First-principles data

Calculations on the silver gold bismuth antimonide Ag2Au6BiSb (C2, no. 5) with r2SCAN meta-GGA yield an energy of formation of 0.1 eV/atom. With r2SCAN meta-GGA, we obtain for the sodium lithium gallium carbide Na3LiGa4C4 (P-6m2, no. 187) a volume of 15 Å³/atom. With PBEsol+D3(BJ), we obtain for Sn4S5Te3 (P3m1, no. 156) (under uniaxial strain of +2% in the [1-100] direction, other dimensions fixed) a density of states within about 0.4 eV of the Fermi level of 0.272 states/eV per atom. Calculations on the indium titanium oxide In2Ti2O7 (C2/m, no. 12) ((001) in-plane biaxial strain of -1%) with HSE06 hybrid DFT yield a volume of 14 Å³/atom. Calculations on the lead niobium oxide Pb2NbO4 (I4/mmm, no. 139) (constrained to the Ba2NbO4 lattice) with GGA-PBEsol yield a density of states within about 0.2 eV of the Fermi level of 0.406 states/eV per atom. Calculations on the lanthanum ruthenium tin silicide La2Ru2SnSi (P4mm, no. 99) with HSE12s+SOC yield a calculated band gap of 0.0 eV. With r2SCAN meta-GGA, we obtain for intermetallic ZrIr7 (Fm-3m, no. 225) (uniaxial strain ε = -2% along [110]) a density of states within about 0.2 eV of the Fermi level of 0.685 states/eV per atom, an energy relative to the unstrained cell of 10.49 meV/atom and a uniaxial stress, positive in tension of -11.54 GPa. With r2SCAN meta-GGA, we obtain for intermetallic Ag2AuCu5 (Amm2, no. 38) (under 10 GPa pressure) a volume of 13 Å³/atom. Calculations on intermetallic SrCuSn (P63/mmc, no. 194) with WC yield a density of states within about 0.2 eV of the Fermi level of 0.850 states/eV per atom. Calculations on the molybdenum vanadium rhenium sulfide Mo2VReS8 (Imm2, no. 44) ((010) in-plane biaxial strain of +2.4%) with r2SCAN+rVV10 (remark: doubtful: the gap is so narrow that the bands may be inverted) yield a hole mass (harmonic mean over directions) of 0.721 m_e. With r2SCAN meta-GGA, we obtain for the magnesium cadmium sulfide MgCdS2 (P-3m1, no. 164) an elastic constant C33 of 170.5 GPa, an elastic constant C44 of 18.42 GPa, a Poisson's ratio (Hill average) of 0.333, a longitudinal speed of sound in a polycrystal of 5.246 km/s, a transverse speed of sound in a polycrystal of 2.624 km/s and an elastic Debye temperature of 327.4 K. Calculations on the lithium cobalt iron oxide LiCoFeO3 (C2, no. 5) with r2SCAN meta-GGA yield a mean distance from the Co site to its 6 nearest neighbours of 2.032 Å.